| formula | symmetry | functional | atomic volume [A^3/atom] |
|---|---|---|---|
| tetragonal In2SeS | P4/mmm | PET-MAD-S 1.6 (machine-learned potential) | 23.9 |
| rhombohedral Y2CO | R-3m | GGA-PBEsol | 14.9 |